Simulation summary

| compound | space group | system | functional | result | lab value |
|---|---|---|---|---|---|
| C15 Co₂Y | - | (331)-oriented surface | r2SCAN | work function 3.2 eV | - |
| Ga₂ZnO₄ | Fd-3m | temperature: 300 | Boltzmann equation in PET-OMat, on a structure that the potential relaxed and DFT didn't | mean lattice thermal conductivity at 300 K by the Boltzmann equation in a learned potential 18.59 W/(m K); lattice thermal conductivity in its best direction at 300 K by the Boltzmann equation in a learned potential 18.59 W/(m K); lattice thermal conductivity in its worst direction at 300 K by the Boltzmann equation in a learned potential 18.59 W/(m K); ratio of the best direction's lattice thermal conductivity to the worst's at 300 K by the Boltzmann equation in a learned potential 1.00; mean lattice thermal conductivity with one isotope of each element at 300 K by the Boltzmann equation in a learned potential 18.85 W/(m K); mean width of the phonons, as a share of their frequency, at 300 K by the Boltzmann equation in a learned potential 1.70 % | thermal conductivity = 22.1 W/(m K) (spinel, single crystal, 298 K) |
| Au₃Y | Pmmn | - | G₀W₀@r²SCAN | lifetime of electrons at 2 eV by G0W0 10.6 fs; inelastic mean free path of electrons at 2 eV by G0W0 5.6 nm; inelastic mean free path of electrons at 5 eV by G0W0 1.1 nm; lifetime of holes at 2 eV by G0W0 9.4 fs; inelastic mean free path of holes at 2 eV by G0W0 5.0 nm | - |
| La₄N₃F | Cmmm | - | r2SCAN | shear modulus 61 GPa; Young's modulus 155 GPa | - |
| Sn₃Cu₂Pr₂ | Cmcm | - | r2SCAN | formation energy -0.6 eV/atom | - |
| MgAg₂GeSe₄ | I-4 | - | derived from AMSET without the carriers' screening of phonons (r²SCAN's bands fitted to HSE06's, with spin-orbit coupling), and from the phonons' Boltzmann equation (r²SCAN) | peak figure of merit with electrons at 600 K for the lattice scaled from 300 K 0.66 | - |
| triclinic Mo₂Ag₂O₇ | - | (1-10)-oriented surface | r2SCAN | surface energy 0.3 J/m2 | - |
| ordered Sr₀.₂Ca₀.₈O | C2/m | - | DD-r²SCANH with spin-orbit coupling | excess of the least direct gap over the band gap by DD-r2SCANH 0.32 eV | - |
| Tl₂Au₃Te₂ | I2₁3 | - | r²SCAN+rVV10, from the Fermi surface | mean plasma frequency 3.22 eV | - |
| NaTaN2 | Fd-3m | - | r²SCAN+rVV10 | bulk modulus 187 GPa | - |
| PdPbF₄ | I4/mcm | (001)-oriented surface | r2SCAN | surface energy 0.4 J/m2 | - |
| Pd2AuHg | Fm-3m | - | r2SCAN | ratio of the second-greatest to the greatest of the three principal plasma energies 1; share of sunlight that a flat surface absorbs 37 %; transmittance of daylight through a film 10 nm thick 29 %; plasmonic quality −ε1/ε2 at 633 nm 0.43; reflectance at 633 nm 60 %; contrast of the reflectance between polarisations at 633 nm 0 points | - |
| ordered W₀.₈₇₅Mo₀.₁₂₅Se₂ | P-6m2 | - | derived from AMSET without the carriers' screening of phonons (r²SCAN's bands fitted to HSE06's, with spin-orbit coupling), and from the phonons' Boltzmann equation (r²SCAN+rVV10) | peak figure of merit with holes at 300 K for the calculated lattice 0.0306 | - |
| AgRb₂As | Cmcm | - | r²SCAN+rVV10 | net magnetic moment 0.0 μB/atom | - |
| orthorhombic PdSe₂ | - | - | r2SCAN | density 6.34 g/cm³; energy above competing phases -41 meV/atom; cohesive energy 3.38 eV/atom | density = 6.77 g/cm³ (distorted pyrite-type orthorhombic) |
| SnCrAsO₆ | P4₂nm | - | r²SCAN+U | net magnetic moment 0.0 μB/atom | - |